First-principles data

AgZnInSe3 in Cm by r2SCAN+rVV10, without spin-orbit coupling, at 300 K → electron effective mass for density of states calculations 0.08 m₀, valence-band DOS effective mass 2.17 m₀
(100)-oriented sulvanite copper niobium selenide surface by DFT (r2SCAN) → surface formation energy 0.5 J m-2